Simulation summary

intermetallic WCo3Ni4 (I4/mmm, tetragonal) was studied in EAM (force field), where its frequency of the lowest Γ-point optical mode (negative values denote imaginary frequencies) equals 127.9 cm⁻¹.
TiVO3 (R3c) was studied in r²SCAN+rVV10 (remark: doubtful: it includes the strain energy of another functional's geometry), where its heat of formation equals -3.1 eV per atom.